First-principles data

Q: What does PBEsol give for Au1 Cd1 K1 S2 in P2/c?
A: The compression modulus is 24 GPa.